SnGeSe₂S₂ (P1, #1); HSE06+D3(BJ) (remark: doubtful: it includes the strain energy of another functional's geometry); mixing energy relative to GeSeS and SnSeS in the Pc structure 0.589 meV/atom